Calculations on a near-interface Si vacancy in a pseudomorphic Si0.5Ge0.5/Si(001) heterostructure (2.0 Å into the Si from interface 1, at a site bonded to 4 Si) with HISS (remark: one site in one model; shallow levels aren't counted; a nearby site is lower; a lower state of another sort isn't counted) yield a stable charge state at the VBM of Si0.5Ge0.5 of 0.00 e and a q(E_F = E_CBM), Si0.5Ge0.5 of -2 e. With HSE06, we obtain for a dangling bond on Si back-bonded to one Ge, one O and one Si near the interface between SiO2 and Si0.5Ge0.5(001) strained to the Si lattice (0.7 Å from interface 2 on the Si0.5Ge0.5 side) (remark: one site in one model; shallow levels aren't counted) a stable charge state at the VBM of Si0.5Ge0.5 of 1 e and a q(E_F = E_CBM), Si0.5Ge0.5 of 0.00 e. With TASK, we obtain for an interstitial H atom close to the interface of HfO2/SiO2 with Si0.5Ge0.5(001) pseudomorphically strained to Si (6.7 Å into the Si0.5Ge0.5 from interface 1, the upper (001) face of Si0.5Ge0.5 against SiO2, bonded to 1 Ge + 1 Si at charge +1, bonded to 1 Si at charge -1) (remark: one site in one model; shallow levels aren't counted; includes a wider rearrangement of the stack; its depth differs with its charge) a stable charge state at the VBM of Si0.5Ge0.5 of 1 e and a q(E_F = E_CBM), Si0.5Ge0.5 of -1 e.